Computed values

[an independent-particle absorption spectrum (r2SCAN, shifted to HSE06's gap)] Ba3Nb6Si4O26 (space group P-62m): double refraction for 589 nm light = 0.142, optical constant n at 589 nm = 2.07, theoretical optical absorption edge minus bandgap = 0.37 eV
[PBEsol, with the gap widened to HSE06's] antifluorite Na2S (space group Fm-3m), carriers: holes: optical dielectric constant ε∞ with the gap opened to match HSE06 = 3.2, ε_static (Eg widened to the HSE06 value) = 6.2